{"formula": "InP (indium monophosphide)", "case": "indium-site vacancy, total magnetic moment 1 μB for q = -2 and 0 μB for q = -3", "xc": "HISS", "remark": "such values missed their lab check", "vertical optical transition energy for electron ionization at q = -3 [eV]": 0.89, "photon energy of vertical emission on hole capture at charge -3, if radiative [eV]": 0.84, "Franck-Condon photoionization energy for hole release from charge -2 [eV]": 1.72}
{"formula": "bare (001)-oriented monoclinic WO3 surface", "case": "ordered monolayer of the thiol C6H6S (R-SH → RS* + H*, R = phenyl, H* on a surface anion), Γ = 1.84 molecules nm⁻², 1/cell", "xc": "rev-vdW-DF2", "remark": "protons moved, so the layer isn't quite the equation's product", "average number of bonds to the surface [per molecule]": 1, "S(molecule)–W(surface) bond length [Å]": 2.87}
{"formula": "wurtzite GaN", "sg": "P63mc", "case": "Ni on Ga's site, charge 0, spin 3/2, about C3v symmetry, nucleus: Ni with 4 N at 1.94 to 1.95 Å, part of the defect and with the most spin", "xc": "r²SCAN on HSE06 geometries", "Voronoi atomic spin population ρ [electrons]": 1.845}
{"formula": "CH3NH adsorbed on the Ru (0001) facet", "xc": "rev-vdW-DF2", "smallest bond length between N of the adsorbate and Ru of the surface [Å]": 2.12, "r_max(C–H), adsorbate-internal bonds [Å]": 1.11, "C–N bond length in the adsorbate [Å]": 1.47, "N–H bond length in the adsorbate [Å]": 1.03}
{"formula": "a-SiOₓ (x = 1.5, Si44O66 model)", "case": "reaction Si-O + H2O → Si-OH + H-O of one molecule with one Si-O bond, at one Si–O bond (1.65 Å) chosen for its low-lying transition state, where the attacked Si has 3 O and 1 Si neighbors and the leaving O has 2 Si neighbors and a bond angle of 121°", "xc": "PBE0-D3(BJ) on r²SCAN+rVV10 geometries", "remark": "the glass is a bond-switching model", "calculated band gap at Γ of the host cell before the molecule is added [eV]": 4.65, "calculated E_g(Γ) of the cell in the reactant complex [eV]": 4.62, "calculated supercell band gap at Γ in the product state [eV]": 4.41}
{"formula": "Ge at the coincidence boundary between Mo (001) and TiN (001)", "case": "A = 0.79 nm² per solute, coincidence lattice of 8:9 surface meshes, azimuthal rotation 45°, TiN strained by -0.7% and -0.7%", "xc": "DFT (PBEsol)", "remark": "the same calculation in r2SCAN missed its lab check; an idealized interface, with no sites tried inside the TiN", "change in Griffith work of interfacial separation per solute atom (Rice-Wang, negative if embrittling), solute on the molybdenum fracture surface [eV]": -0.64}
{"formula": "Ga dangling bond (backed by two As and one O) with Si in place of the Ga near the interface of Al2O3 on cation-terminated In0.5Ga0.5As(001)", "case": "0.4 Å inside In0.5Ga0.5As from interface 1, the cation-terminated top In0.5Ga0.5As (001) surface capped by Al2O3", "xc": "r2SCAN meta-GGA", "remark": "one site in one model; shallow levels aren't counted; the defect moves or rebonds away from this site", "stable charge state q at E_F = E_V (In0.5Ga0.5As) [e]": 1, "equilibrium charge state with E_F at the conduction band edge of In0.5Ga0.5As [e]": 0.00}
{"formula": "loss of one H atom from adsorbed CH2 to the Mo(111) surface, leaving CH* and H*", "xc": "r²SCAN+rVV10//rev-vdW-DF2", "remark": "the same calculation in rev-vdW-DF2 missed its lab check", "E_TS − E_IS, with the adsorbed reactant as initial state [eV]": 0.26}
{"formula": "amorphous In-Ga-Zn oxide (In:Ga:Zn = 1:1:2)", "case": "In atom (bonded to 5 O; 3.11 Å from the defect) at an O vacancy (charge 0; the missing O was bonded to 2 Ga and 1 Zn; nearest metals Ga at 1.4 Å, Ga at 1.4 Å, Zn at 2.1 Å, In at 3.1 Å and Zn at 3.2 Å)", "xc": "r2SCAN meta-GGA", "remark": "such values missed their lab check, which had only other elements; a learned potential made the glass", "¹¹⁵In C_Q [MHz]": -307, "electric-field-gradient (EFG) asymmetry η": 0.53}
{"formula": "gas-phase reaction Sc(acac)3 → Sc(acac)2 + acac", "case": "acac: acetylacetonato", "xc": "ωB97M-V//PBE0-D3(BJ)", "remark": "not checked against measurements; the functionals disagree widely", "reaction enthalpy for bond cleavage at 298 K [kJ mol⁻¹]": 492.8, "Gibbs free energy of reaction at 298 K and 1 bar [kJ mol⁻¹]": 433, "Gibbs free energy of reaction at 500 K and 1 bar [kJ mol⁻¹]": 390, "Gibbs free energy of reaction at 700 K and 1 bar [kJ mol⁻¹]": 346}
{"formula": "cubic MgO (210) slab model (rock salt, Fm-3m, 5 cation layers, no substrate)", "case": "uncovered surfaces", "xc": "r²SCAN on r²SCAN+rVV10 geometries", "remark": "not checked against measurements", "γ_surf (mean of both faces) [J/m²]": 2.0, "energy relative to the bulk rock salt (Fm-3m) phase [meV per cation]": 964.4, "abs. face-to-face vacuum-level offset [eV]": 0.00}
{"formula": "anatase TiO2 with 2 Ce for Ti in 8 formula units", "case": "one quasi-random cell, stress-free, space group P-1, the ideal anatase cell's axes a ≤ b, single domain at 0 K and fixed strain", "xc": "DFT (PBEsol)", "remark": "the same calculation in r2SCAN+rVV10 missed its lab check; the anatase cell is partly reconstructed", "⟨ε_s⟩": 51.6, "static dielectric constant along a": 34.2, "static permittivity in the b direction": 89.1, "static dielectric constant along c": 31.6}
{"formula": "β-gallium sesquioxide", "case": "germanium on the gallium site complexed with an oxygen-site vacancy, most stable configuration of each charge state", "xc": "DD-r²SCAN", "remark": "not checked against measurements", "Ω_rel for q = +1 with E_F at the valence-band maximum [Å3]": -3.1, "relaxation volume for q = +1, E_F at the CBM [Å3]": 4.1, "strain derivative of the defect formation energy, dE_f/dε, for biaxial tension in the (001) plane, q = +1, E_F at the VBM [meV/%]": 92, "rate of change of formation energy with axial tensile strain, stress applied along [100] only, charge +1, electron chemical potential at the valence band maximum [meV/%]": -57}
{"formula": "gas-phase EI fragmentation SnH3Cl + e⁻ → [SnH3]⁺ + Cl + 2e⁻", "xc": "r²SCAN-D4//ωB97X-D3(BJ)", "remark": "not checked against measurements", "minimum energy thermochemically required for the reaction at 0 K [eV]": 11.65}
{"formula": "t-HfO2 (001) slab in vacuum (P42/nmc, 7 cation layers)", "case": "bare slab, Miller indices for a 3.6 × 3.6 × 5.2 Å cell", "xc": "r²SCAN+rVV10", "remark": "not checked against measurements", "γ_surf (mean of both faces) [J/m²]": 1.8, "energy difference E − E_m (m: bulk monoclinic P21/c phase) [meV per cation]": 530.1, "parent-crystal ΔE vs. bulk monoclinic (P21/c) [meV per cation]": 127.8, "abs. face-to-face vacuum-level offset [eV]": 0.01}
{"formula": "rs-Al0.75Sc0.25N doped with 8.33 cation% Hf and 8.33 anion% C", "case": "cell and ions relaxed to zero stress, single Al32Sc12Hf4C4N44 SQS cell", "xc": "r²SCAN+rVV10", "volume per cation site [Å3]": 19.07}
{"formula": "TiCl3 adsorbed on Al-terminated Al3Ti(110)", "xc": "rev-vdW-DF2", "remark": "this method missed its lab check on binding energies", "ΔG_ads (harmonic approximation, 200 °C, 10 Pa) [eV]": -1.26, "ΔG_ads (harmonic approximation, 300 °C, 10 Pa) [eV]": -0.99, "ΔG_ads (harmonic approximation, 400 °C, 10 Pa) [eV]": -0.72}
{"formula": "reaction TiCp2* → Ti(Cp)* + (Cp)* on Si-terminated C54-TiSi2(111)", "xc": "optB88-vdW//rev-vdW-DF2", "remark": "the same calculation in rev-vdW-DF2 missed its lab check; DFT didn't follow the whole path", "E_TS − E_IS, with the adsorbed reactant as initial state [eV]": 0.84}
{"formula": "clean TiN(100) surface", "case": "reaction HBpin → C6H12BO2* + H* (by C-H scission, on the surface's metal atoms; HBpin = pinacolborane), in-plane cell area 1.16 nm²", "xc": "r²SCAN+rVV10", "C–H separation at the saddle point for the bond that breaks [Å]": 1.74, "lower bound for the imaginary normal-mode frequency of the first-order saddle point [cm-1]": 834}
{"formula": "InGaZnO4 (amorphous, low density, 5.24 g/cm³)", "case": "O atom (bonded to 2 In and 2 Ga at 1.90 to 2.21 Å), defect-free, melt-quenched sample 1", "xc": "LAK on r²SCAN geometries", "remark": "such values missed their lab check; a learned potential made the glass", "¹⁷O NMR quadrupolar coupling parameter C_Q [MHz]": -2.13}
{"formula": "amorphous phase of In-Ga-Zn-O with 3:2:1 cation stoichiometry", "case": "O atom (neighbours Ga at 1.83 Å (which has 4 O), In at 2.05 Å (5 O), In at 2.14 Å (6 O)), defect-free, melt-quenched sample 1", "xc": "LAK ΔSCF on r²SCAN geometries", "remark": "not checked against measurements; a learned potential made the glass", "oxygen 1s core-level binding energy minus its mean value in the film without defects [eV]": 0.11}
{"formula": "the transition state for diffusion of H into the Ni/Si-terminated NiSi(111) surface", "case": "axes b < a < c, 1.3 H atoms/nm², between its most stable site on the surface and that up to 2.15 Å deep", "xc": "rev-vdW-DF2", "frozen-host vibration frequency of the hydrogen atom for the softer of its two modes transverse to the path [cm-1]": 873, "upper transverse-mode frequency of hydrogen in the rigid-lattice approximation [cm-1]": 1631}
{"formula": "one Mn dopant at a first-layer Al lattice site of the Al(111) slab", "xc": "r²SCAN+rVV10 on rescaled rev-vdW-DF2 geometries", "remark": "the same calculation in rev-vdW-DF2 missed its lab check on pure metals", "energy change on replacing one Al with Mn (free-atom Mn and solid Al references) [eV]": -3.74, "ΔE_seg (this site minus the equivalent site at 4.7 Å depth) [eV]": 0.24}
{"formula": "electron-attachment-induced fragmentation of vapor-phase NbBr2 into NbBr⁻ and neutral Br", "xc": "PBE0-D3(BJ)//ωB97X-D3(BJ)", "remark": "not checked against measurements; a ground state's spin is unsure", "minimum energy thermochemically required for the reaction at 0 K [eV]": 3.08}
{"formula": "interstitial O2 molecule in 4:1:1 amorphous In-Ga-Zn oxide (ratio In:Ga:Zn)", "case": "cavity-adjacent position occupied in the 0 charge state by spin-triplet O2, both O atoms uncoordinated by metal", "xc": "HSE06 (relaxed in HSE06)", "remark": "a learned potential made the glass; not checked against measurements, and a related check on crystals missed; one site in one model", "defect correlation energy U_eff [eV]": 0.69}
{"formula": "a-Al2O3 (7.2 OH/nm²)", "case": "MoO2Cl2 adsorbed on a full inhibitor layer of (diethylamino)trimethylsilane (bound by SiMe3(NEt2) + H* → SiC3H9* + C4H11N; 2.7 per nm²), in-plane cell area 1.11 nm²", "xc": "rev-vdW-DF2//r²SCAN+rVV10", "remark": "not checked against measurements; one patch of a glass that a learned potential made; the slab has a lower form", "molecular adsorption energy (negative if bound) [eV]": -0.38}
{"formula": "symmetrical Σ = 13 (510)[001] tilt boundary in f.c.c. rhodium", "xc": "PBEsol + Landauer transport", "remark": "the same calculation in r2SCAN missed its lab check", "RA [fΩ m²]": 0.344, "mean electron reflectivity [%]": 44.8, "conductance per area from the Landauer formula [×10¹⁵ S/m²]": 1.302}
{"formula": "Si substituting for Co at the asymmetric 61.9° grain boundary (1 -5 5)/(-7 -1 1) (Σ17) in fluorite CoSi2", "case": "most favorable arrangement found at an antisite density of 7.93 nm⁻²", "xc": "RPBE", "remark": "not checked against measurements; a lower structure may exist; may depend on the cell's size", "per-antisite average segregation energy relative to a bulk CoSi2 substitutional site (negative values favour segregation) [eV]": -0.23}
{"formula": "low quartz (silicon(IV) oxide)", "case": "arsenic on the silicon site complexed with fluorine at an interstitial site, charge -1, spin 1/2, about C1 symmetry, nucleus: O with 2 Si at 1.61 to 1.63 Å, 4.24 Å from the atom with the most spin", "xc": "r²SCAN on HSE06 geometries", "remark": "this charge is never the stable one", "oxygen-17 quadrupole coupling constant (QCC) [MHz]": -4.49, "Voronoi atomic spin population ρ [electrons]": 0.012}
{"formula": "reaction Al(C2H5)(Cp)* → Al(C2H5)* + (Cp)* on Al/Ni-terminated NiAl(110)", "xc": "RPBE//rev-vdW-DF2", "remark": "no saddle was found on the path", "ΔE_max of the proposed path vs. adsorbed reactant [eV]": 0.43}
{"formula": "the aqueous cleavage of the Si-F bond of Si(OH)3-F by water (helped by HF)", "case": "3 further explicit waters, etchant at 1 mol/L, an alternative to the lowest path found, associative path", "xc": "PBE0-D3(BJ)/SMD//B3LYP-D4", "remark": "this method missed its lab check", "Gibbs free energy of activation ΔG‡ at 25 °C for the greatest climb from the reactants or any previously reached minimum [kJ mol⁻¹]": 79.8}
{"formula": "amorphous Ga-Zn oxide (Ga:Zn = 1:5)", "case": "O atom (bonded to 1 Ga and 2 Zn; 3.28 Å from the defect) at an O vacancy holding one H (charge -1; as H on metal; the missing O was bonded to 1 Ga and 3 Zn; nearest metals Zn at 1.4 Å, Zn at 1.9 Å, Zn at 2.0 Å, Ga at 2.3 Å and Zn at 3.3 Å)", "xc": "r2SCAN meta-GGA", "remark": "such values missed their lab check; a learned potential made the glass; it may ionize in a larger cell; metals trap two of the electrons, and in HSE06 such forms are almost never as stable as charge +1", "¹⁷O NMR quadrupolar coupling parameter C_Q [MHz]": 5.39, "electric-field-gradient (EFG) asymmetry η": 0.77}